DFT results

According to r2SCAN+rVV10, half-Heusler TiPtSb has a density of 10.09 g/cm³, a cohesive energy of 5.33 eV/atom and a states at Fermi level of 0.94 per eV per atom.
At the r2SCAN+rVV10 level, MnWSiS6 (space group I222) shows a net magnetic moment of 0.0 μB per atom.
At the r²SCAN level, MnFe3B3 (space group Pnma) shows a density of 6.99 g/cm³, an energy above competing phases of 26 meV/atom, a cohesive energy of 5.41 eV/atom and a states at Fermi level of 0.39 per eV per atom.
At the r²SCAN level, YBO3 (space group Pnma) shows a shear modulus of 30 GPa and a Young's modulus of 78 GPa.
At the r²SCAN level, MnRu2Al3 (space group P-3m1) shows a largest atomic moment of 3.34 μB, a magnetisation of 0.00 T, a size of the spin polarisation at Fermi level of 0.00 % and a lead of parallel spins over the best other order of -12 meV per magnetic atom.
At the r2SCAN+rVV10 level, Sn2GeAs4 (space group C2/m) (no spin) shows a density of 5.45 g/cm³ and a cohesive energy of 3.37 eV/atom.
According to r²SCAN, the (101) surface of ZnIn2As2Te (space group Cc) has a surface energy of 0.5 J/m².
At the r2SCAN+rVV10 level, ScReAs3 (space group Pnma) (spin polarization neglected) shows a density of 8.39 g/cm³, a cohesive energy of 4.76 eV/atom and a states at Fermi level of 0.295 per eV per atom.
According to r2SCAN+rVV10, Ge3Se7 (space group C2) has a density of 4.67 g/cm³, an energy above competing phases of 9 meV/atom and a cohesive energy of 3.37 eV/atom. Experimentally, Ge3Se7 (amorphous, glass) has a density of 4.277 g/cm³ (ultrasonic).
At the r²SCAN level, Nb4Mn5Ge3 (space group C2/m) shows a formation energy of -0.3 eV per atom.
At the HSE level, Mg2AsN3 (space group Cmc2_1) shows a formation energy of -0.5 eV per atom.
According to derived from diffusion Monte Carlo on cohesion (with LDA's fixed nodes) and from the RPA on formation and cohesion (on r2SCAN's orbitals), AlAsO4 (space group P3_121) has a shortfall of the RPA's cohesive energy of 0.30 eV per atom.
At the r2SCAN+rVV10 level, a (211)-oriented Rh2MnSi surface (space group Fm-3m) shows a surface energy of 2.3 J/m².
According to r²SCAN, a (11-20)-oriented Hf2Ti5 surface (space group R-3m) has a work function of 4.2 eV.
At the r²SCAN level, a (11-2)-oriented Nb2VCrAs4 surface (space group P2/m) shows a work function of 4.5 eV.
According to r2SCAN+U, NiZrO3 (space group Pnma) has a density of 6.27 g/cm³.